DFT results

Compound, Space group, Case, Method, Result
MgZnCd2Te4, Cm, -1.5% biaxial strain in the (010) plane, r2SCAN meta-GGA, lowest optical phonon frequency at Γ (imaginary shown as negative) 30.17 cm⁻¹; average electronic part of the relative permittivity 6.849; long-wavelength index of refraction (isotropic average) 2.617
chromium iridium telluride (CrIrTe), Cmcm, shear strain of +3.6% between the [010] and [001] directions, r²SCAN+rVV10, calculated band gap Eg 0.00 eV
FrCs3Cl4, Cmmm, -, N12, bulk modulus B0 12 GPa
Rb2MnF4, I4/mmm, -, DFT-LDA, cell volume per atom 16.4 A^3/atom
P1 S1 Y1 Zn1, R-3m, -, PET-OMAD-S+D3(BJ) (machine-learned potential), cell volume per atom 20.0 A^3/atom
C1 N1 Na1 O1, R-3, -, DFT-LDA, E_f -0.30 eV per atom
rubidium lithium mercury selenide (RbLiHgSe2), I-4m2, -, PET-OMAD-S (machine-learned potential), "C44 8.80 GPa; Poisson's ratio from the Hill-averaged bulk and shear moduli 0.281; speed of sound (longitudinal, polycrystalline) 2.642 km s⁻¹; speed of sound (shear waves, polycrystal) 1.458 km s⁻¹; θD^el 163.3 K"
As1 Cd1 Ge1 P1, I212121, -, DFT (PBEsol), E_f -0.07 eV per atom